Calculated properties

compound	symmetry	case	theory	result
Zn5S3SeTe	R3m	+3% biaxial strain in the (10-10) plane, other dimensions held	PET-OMat-S (machine-learned potential)	energy relative to the unstrained structure 16.52 meV atom⁻¹; average in-plane normal stress (+ tensile, − compressive) 3.640 GPa
V₃PtN	Pmmm	-	r2SCAN+SOC	calculated band gap Eg 0.00 eV